Crystal	Case	Method	Remark	Shortest distance from the molecule's Mo to the surface's O [Å]	Height of the precursor's Mo above the undisturbed layer's top heavy atom [Å]	Net Bader charge of the adsorbed molecule [e]
amorphous SiO2 surface bearing 4.1 OH groups per nm²	MoCl5 adsorbed on a full inhibitor layer of trimethoxy(phenyl)silane (bound by SiPh(OMe)3 + H* → SiC8H11O2* + CH4O; 2.1 per nm²), less one molecule per cell,, slab cell with a surface area of 1.45 nm²	r2SCAN+rVV10	one patch of a glass that a learned potential made; the reference layer relaxed to a lower form; the slab has a lower form	2.26	-2.8	-0.10